{"compound": "Hf2Ti3Rh", "space_group": "R-3m", "method": "DFT (r2SCAN)", "E_form [eV atom⁻¹]": -0.4}
{"compound": "CaCoAuGe2", "space_group": "I-4m2", "method": "DFT (PBEsol)", "E_form [eV atom⁻¹]": -0.4}
{"compound": "Mn2Ir5Rh5", "space_group": "Pmmm", "system": "1/1 SL", "method": "MACE-MPA-0 (machine-learned potential)", "E_form [eV atom⁻¹]": -0.1}
{"compound": "ordered Mg0.5Cd0.5Te0.5Se0.5", "space_group": "P4mm", "system": "4/4 SL", "method": "DFT (r2SCAN)", "E_form [eV atom⁻¹]": -0.8}
{"compound": "Al2SeSBr2", "space_group": "Pm", "method": "PET-OMAD-S+D3(BJ) (machine-learned potential)", "E_form [eV atom⁻¹]": -1.1}
{"compound": "LaAgO3", "space_group": "Ama2", "method": "DFT (r2SCAN)", "E_form [eV atom⁻¹]": -2.1}
{"compound": "MoPdCoNiGe2", "space_group": "P4mm", "system": "2/2 SL", "method": "DFT (PBEsol)", "E_form [eV atom⁻¹]": -0.3}
{"compound": "Fe3Ir4Cu", "space_group": "P4/mmm", "method": "DFT (r2SCAN)", "remark": "not the ground state; doubtful: it includes the strain energy of another functional's geometry", "E_form [eV atom⁻¹]": 0.1}